DFT results

At the DFT (r2SCAN) level, rhombohedral Mg2Ni3Ir (No. 166) shows a volume of 13.6 Å³ per atom. At the DFT (r2SCAN) level, monoclinic Zr3Ni3PdAs4 (No. 6) shows a states at the Fermi level of 0.17 per eV per atom. According to r²SCAN + SOC, hexagonal Ba(BF4)(PF6) (No. 189) has a valence spin splitting of 0.00 meV and a conduction spin splitting of 0.00 meV. According to DFT (r2SCAN), monoclinic Sc2TiNbN4 (No. 10) has an absorption of a small sphere in water (400 to 700 nm) of 39 μm²/μm³ and an absorption of a small sphere in water (700 to 1350 nm) of 5.0 μm²/μm³. At the DFT (r2SCAN) level, tetragonal Rb2CuMgF6 (No. 123) shows a nearest neighbours (Cu–F) of 2.01 Å, a nearest neighbours (Mg–F) of 2.02 Å and a nearest neighbours (Rb–F) of 2.85 Å. At the r²SCAN+rVV10 level, tetragonal Y3Bi (No. 86) shows a states at Fermi level with spin-orbit coupling of 0.75 per eV per atom. At the DFT (r2SCAN) level, monoclinic Li2Ba2NpS5 (No. 12) shows an electron mass (along b) of 3.9 m_e and an electron mass (at 18° from the normal to the ab plane) of 18 m_e. According to DFT (r2SCAN), orthorhombic La2Pd5Cu5 (No. 47) has a shear modulus of 46.9 GPa, a Young's modulus of 125 GPa, a Poisson ratio of 0.33, a density of 9.24 g/cm³, a hydrostatic bulk modulus of 126 GPa and a universal anisotropy index of 0.17. According to DFT (r2SCAN), monoclinic ordered CaHf0.5Ti0.5P2 (No. 10) has an electrons per atom (filled shells, Hf 5d) of 2.8, an electrons per atom (filled shells, Ti 3d) of 2.7, a band centre from the Fermi level (filled shells, Ti 3d) of -2.56 eV, an electrons per atom (filled shells, P 3p) of 4.3 and a band centre from the Fermi level (filled shells, P 3p) of -2.56 eV. At the DFT (r2SCAN) level, Ni2Rh4Pt3 (C2/m) shows a resistivity times mean free path along worst axis of 9.40 ×10⁻¹⁶ Ω m² and a spin polarisation of current of -18 %. At the DFT (r2SCAN) level, hexagonal Y5Pb3 (No. 193) shows a plasma frequency of 1.57 eV, a rms Fermi velocity of 2.36 ×10⁵ m/s, a resistivity times mean free path of 50.7 ×10⁻¹⁶ Ω m², a lowest plasma frequency of 1.45 eV, a highest plasma frequency of 1.79 eV and a resistivity times mean free path along best axis of 37.6 ×10⁻¹⁶ Ω m². According to DFT (r2SCAN), orthorhombic CaYAgSe3 (No. 63) has a distance to the next valence band of 0.05 eV.